{"formula": "amorphous Ga-Zn oxide (Ga:Zn = 1:2)", "case": "H atom (of a hydroxyl; nearest O at 0.973 and 2.34 Å; its O has Zn at 2.06 Å (which has 4 O), Zn at 2.21 Å (4 O), Zn at 2.30 Å (5 O)) at interstitial H (charge +1; as a hydroxyl; nearest metals Zn at 2.5 Å, Zn at 2.5 Å, Zn at 2.7 Å, Zn at 2.9 Å and Zn at 3.2 Å)", "xc": "LAK on r2SCAN geometries", "remark": "such values missed their lab check, which had only other elements; a learned potential made the glass; includes a lasting rearrangement of the glass", "²H C_Q [MHz]": 0.283, "EFG asymmetry parameter η": 0.03}
{"formula": "a-InGaZnO (In:Ga:Zn = 1:1:4)", "case": "O atom (bonded to 1 In, 1 Ga and 2 Zn; 2.85 Å from the defect) at interstitial H (charge +1; as a hydroxyl; nearest metals Zn at 2.3 Å, Ga at 2.4 Å, Ga at 2.7 Å, Zn at 2.8 Å and Zn at 3.2 Å)", "xc": "LAK on r2SCAN geometries", "remark": "such values missed their lab check; a learned potential made the glass; includes a lasting rearrangement of the glass", "C_Q(¹⁷O) [MHz]": -2.10}
{"formula": "bare amorphous InGaZnO4", "case": "C atom (in CH3; bonded to 3 H, and to 2 Zn of the surface) of the adsorbed product of the step AlMe2* → AlMe* + Me* (earlier: AlMe3 monomer dissociates at its bond to Me), coverage 0.86 per nm²", "xc": "PBEsol ΔSCF on r2SCAN+rVV10 geometries", "remark": "not checked against measurements; one small patch, and a learned potential made the glass; the product may have lower forms", "C 1s binding energy shift relative to C bonded to 3 H and Al in gas-phase trimethylaluminum [eV]": 0.54}
{"formula": "thermal-mode ALD of Mo3Si, step 1 MoF5, step 2 SiCl4, step 3 H2, on the Si-terminated Mo3Si(110) growth surface", "case": "doses: 10 Pa for 2 s then 100 Pa for 10 s then 100 Pa for 10 s, with 5 s purges", "xc": "a mean-field microkinetic model on RPBE//rev-vdW-DF2 (worse than guessing on published processes)", "remark": "this model missed its lab check; growth from the precursor alone may be false; saturation is unsure, as dense layers rebuild the surface; no growth of Mo3Si; that may be false, as this functional puts deposition too far uphill", "net Mo loading per cycle at T = 100 °C [atoms/nm²]": 0.00, "net Si loading per cycle at T = 100 °C [atoms/nm²]": 0.00, "net Mo loading per cycle at T = 200 °C [atoms/nm²]": 0.00, "net Si loading per cycle at T = 200 °C [atoms/nm²]": 0.00}
{"formula": "clean ruthenium (0001) surface", "case": "reaction HfCl4 → HfCl3* + Cl* at a full inhibitor layer of (dimethylamino)trimethylsilane (bound by SiMe3(NMe2) → SiC5H14N* + ½ H2; 1.9 per nm²), in-plane cell area 1.57 nm², pressure of the gas 10 Pa", "xc": "transition-state theory on optB88-vdW//r2SCAN+rVV10", "remark": "not checked against measurements; from a constrained structure, not a true saddle; the inhibitors move aside, over an unknown barrier; the top may be a constrained point on the way into the layer; with estimated vibrations", "log10 of the site-normalised net rate (s⁻¹) at 150 °C, parallel reactions not considered": -5.1, "log10 of the site-normalised net rate (s⁻¹) at 250 °C, parallel reactions not considered": -4.0, "log10 of the site-normalised net rate (s⁻¹) at 350 °C, parallel reactions not considered": -3.3}
{"formula": "the gas-phase ligand exchange Al(N(CH3)2)3 + Al(CH3)3 → Al(N(CH3)2)2(CH3) + Al(N(CH3)2)(CH3)2", "xc": "ωB97M-V//ωB97X-D3(BJ)", "remark": "not checked against measurements", "ΔH of reaction at 298 K [kJ mol⁻¹]": -18.4, "Gibbs free energy of reaction at 100 °C and 1 bar [kJ mol⁻¹]": -25.3, "Gibbs free energy of reaction at 200 °C and 1 bar [kJ mol⁻¹]": -27.4, "Gibbs free energy of reaction at 300 °C and 1 bar [kJ mol⁻¹]": -29.6, "Gibbs free energy of reaction at 400 °C and 1 bar [kJ mol⁻¹]": -31.8}
{"formula": "aqueous reaction H14F2Si10 (SMILES F[Si]1(F)[SiH]2[SiH2][SiH]3[SiH2][SiH]([SiH2]2)[SiH2][SiH]1[SiH2]3) + H2O2 → H14F2OSi10 (SMILES F[Si]1(F)O[SiH]2[SiH2][SiH]3[SiH2][SiH]([SiH2]2)[SiH2][SiH]1[SiH2]3) + H2O", "case": "1 M undissociated species in pure water, implicit solvent only", "xc": "DLPNO-CCSD(T)/CBS//B3LYP-D4 plus ωB97M-V/SMD solvation", "remark": "checked against only a few measurements", "Δ_rG(25 °C) [kJ mol⁻¹]": -526.3}
{"formula": "the gas-phase dissociative electron attachment e⁻ + WSCl4 → WCl4⁻ + S", "xc": "r2SCAN-D4//ωB97X-D3(BJ)", "remark": "not checked against measurements", "thermodynamic energy threshold E_thr at 0 K [eV]": 2.31}